Calculations on a neutral Pb-site vacancy (site 2 of 3) in tetragonal Pb$_3$SnSe$_3$Te in P4mm (32 atoms per supercell, pure elements as reference) with DFT-LDA (remark: doubtful: it includes the strain energy of another functional's geometry) yield an E$_f$ of 1.73 eV.
With HSE06+D3(BJ), we obtain for a neutral Se vacancy (site 2 of 10) in Ta2Nb2MoSe10 in R3m (45-atom cell, from the pure elements) (remark: doubtful: it includes the strain energy of another functional's geometry) an E$_f$ of 2.79 eV.
With HSE, we obtain for a neutral C interstitial in Ba8Bi5Te in I-4 (28-atom cell, from the pure elements) (remark: doubtful: it includes the strain energy of another functional's geometry) an E$_f$ of 3.44 eV.
With HSE, we obtain for a neutral Hg antisite on the Cd site (next to 4 Te) in monoclinic Cd$_4$HgSeTe$_4$ in Cm (30 atoms per supercell, pure elements as reference) (remark: doubtful: it includes the strain energy of another functional's geometry) an E$_f$ of 0.65 eV.
With GGA-PBEsol, we obtain for a neutral Cd antisite on the Sn site in monoclinic Ag$_2$CdSnSe$_4$ in Pm (32 atoms per supercell, pure elements as reference) an E$_f$ of 0.10 eV.
With rev-vdW-DF2, we obtain for a neutral Ge-site vacancy (site 5 of 6) in triclinic Sn$_4$Ge$_3$ in P1 (28-atom supercell, Ge-rich conditions) an E$_f$ of 0.96 eV.
Calculations on a neutral Fe-site vacancy in hexagonal ZrFe$_6$Ge$_6$ in P6/mmm (39 atoms per supercell, pure elements as reference) with r²SCAN (remark: not the ground state; doubtful: it includes the strain energy of another functional's geometry) yield an E$_f$ of 0.67 eV.
Calculations on a neutral Se vacancy (site 1 of 2) in MnGa2S2Se2 in P1 (35-atom cell, from the pure elements) with r²SCAN+rVV10 (remark: doubtful: it includes the strain energy of another functional's geometry) yield an E$_f$ of 3.04 eV.